Task: estimate the rev-vdW-DF2//r2SCAN+rVV10 result for MoO2Cl2 adsorbed on a full inhibitor layer of benzotriazole (bound by benzotriazole → C6H5N3*; 2.0 per nm²), less one molecule per cell, on clean Mo(110) (surface cell area 1.54 nm²) (remark: not checked against measurements).
Answer: molecular adsorption energy (negative if bound) -4.46 eV

Task: estimate the r2SCAN+rVV10 result for HfCl4 adsorbed on a full inhibitor layer of acetylacetone (enol) (bound by Hacac → C5H7O2* + ½ H2; 2.4 per nm²) on clean Pt(111) (surface cell area 1.67 nm²) (remark: not checked against measurements).
Answer: molecular adsorption energy (negative if bound) -1.20 eV

Task: estimate the optB88-vdW//r2SCAN+rVV10 result for (dimethylamino)trimethylsilane adsorbed on α-cristobalite SiO2(101) slab terminated with OCH3 at 4.9 groups/nm² (surface cell area 1.63 nm²) (remark: not checked against measurements; a lower, reacted state exists).
Answer: molecular adsorption energy (negative if bound) -0.64 eV

Task: estimate the optB88-vdW//r2SCAN+rVV10 result for bis(ethylcyclopentadienyl)ruthenium adsorbed on a full inhibitor layer of hexanethiol (bound by HexSH → C6H13S* + ½ H2; 5.6 per nm²) on TiN (100), bare (surface cell area 1.78 nm²) (remark: not checked against measurements; its electronic state is in doubt).
Answer: molecular adsorption energy (negative if bound) -0.66 eV

Q: What does HSE06-D3(BJ)//r2SCAN+rVV10 give for RuO4 adsorbed on a full inhibitor layer of 2,2,6,6-tetramethyl-3,5-heptanedione (enol) (bound by Hthd + NH2* → C11H19O2* + NH3; 1.7 per nm²) on amorphous Si3N4 with 4.3 NH2 and 4.3 NH per 100 Å² of surface (surface cell area 1.16 nm²) (remark: not checked against measurements; its electronic state is in doubt; one patch of a glass that a learned potential made; the slab has a lower form)?
A: The molecular adsorption energy (negative if bound) is -0.38 eV.

Q: What does rev-vdW-DF2//r2SCAN+rVV10 give for tricarbonyl(trimethylenemethane)ruthenium adsorbed on a full inhibitor layer of pyridine (bound by pyridine → C5H4N* + ½ H2; 4.7 per nm²), less one molecule per cell, on bare W(110) (1.48 nm² cell) (remark: not checked against measurements)?
A: The molecular adsorption energy (negative if bound) is -0.67 eV.

Task: estimate the HSE06-D3(BJ)//r2SCAN+rVV10 result for H2 adsorbed on a full inhibitor layer of trimethoxy(propyl)silane (bound by Si(nPr)(OMe)3 + H* → SiC5H13O2* + CH4O; 1.6 per nm²) on amorphous Ta2O5 surface with an OH density of 4.7 nm⁻² (surface cell area 1.27 nm²) (remark: r2SCAN+rVV10 missed its lab check on layers' densities and losses; one patch of a glass that a learned potential made; the slab has a lower form).
Answer: molecular adsorption energy (negative if bound) -0.10 eV

Task: estimate the HSE06-D3(BJ)//r2SCAN+rVV10 result for MoCl5 adsorbed on a full inhibitor layer of butanethiol (bound by BuSH + OH* → C4H9S* + H2O; 4.1 per nm²), less one molecule per cell, on amorphous MoO3 with an OH density of 4.1 nm⁻², as a model of native Mo oxide (surface cell area 1.46 nm²) (remark: not checked against measurements; one patch of a glass that a learned potential made).
Answer: molecular adsorption energy (negative if bound) -1.12 eV

Task: estimate the r2SCAN+rVV10 result for WCl5 adsorbed on a full inhibitor layer of (dimethylamino)trimethylsilane (bound by SiMe3(NMe2) + H* → SiC3H9* + C2H7N; 2.7 per nm²), less one molecule per cell, on amorphous Al2O3 surface with an OH density of 7.2 nm⁻² (surface cell area 1.11 nm²) (remark: not checked against measurements; one patch of a glass that a learned potential made; the slab has a lower form).
Answer: molecular adsorption energy (negative if bound) -1.60 eV

Task: estimate the optB88-vdW//r2SCAN+rVV10 result for tricarbonyl(trimethylenemethane)ruthenium adsorbed on a full inhibitor layer of bis(dimethylamino)dimethylsilane (bound by SiMe2(NMe2)2 + H* → SiC4H12N* + C2H7N; 1.9 per nm²), less one molecule per cell, on OH-terminated disordered RuO2 layer on Ru(0001) at 3.8 OH/nm², modelling native ruthenium oxide (surface cell area 1.57 nm²) (remark: not checked against measurements; its electronic state is in doubt; one patch of a glass that a learned potential made).
Answer: molecular adsorption energy (negative if bound) -0.99 eV

Q: What does rev-vdW-DF2//r2SCAN+rVV10 give for HfI4 adsorbed on a full inhibitor layer of ethanol (bound by EtOH + OH* → C2H5O* + H2O; 5.9 per nm²), less one molecule per cell, on amorphous HfO2 surface with an OH density of 6.7 nm⁻² (surface cell area 1.19 nm²) (remark: not checked against measurements; one patch of a glass that a learned potential made)?
A: The molecular adsorption energy (negative if bound) is -0.68 eV.

Q: What does optB88-vdW//r2SCAN+rVV10 give for bis(ethylcyclopentadienyl)ruthenium adsorbed on a full inhibitor layer of 1,2,4-triazole (bound by triazole → C2H3N3*; 3.8 per nm²) on clean Ru(0001) (surface cell area 1.57 nm²) (remark: not checked against measurements)?
A: The molecular adsorption energy (negative if bound) is -0.96 eV.

Task: estimate the rev-vdW-DF2//r2SCAN+rVV10 result for MoCl5 adsorbed on a full inhibitor layer of trimethoxy(propyl)silane (bound by Si(nPr)(OMe)3 + H* → SiC5H13O2* + CH4O; 2.0 per nm²) on amorphous TiO2 surface with an OH density of 4.1 nm⁻² (surface cell area 1.46 nm²) (remark: not checked against measurements; one patch of a glass that a learned potential made).
Answer: molecular adsorption energy (negative if bound) -0.69 eV

Q: What does HSE06-D3(BJ)//r2SCAN+rVV10 give for MoO2Cl2 adsorbed on a full inhibitor layer of butanethiol (bound by BuSH + OH* → C4H9S* + H2O; 5.2 per nm²) on amorphous InGaZnO4 surface with an OH density of 6.9 nm⁻² (surface cell area 1.16 nm²) (remark: not checked against measurements; one patch of a glass that a learned potential made; the slab has a lower form)?
A: The molecular adsorption energy (negative if bound) is -0.50 eV.

Q: What does ωB97M-V//r2SCAN+rVV10 give for MoOCl4 adsorbed on hydroxylated m-ZrO2(-111) slab carrying 4.5 bridging OH per nm² (surface cell area 1.33 nm²) (remark: not checked against measurements; includes a rearrangement of the surface)?
A: The molecular adsorption energy (negative if bound) is -2.67 eV.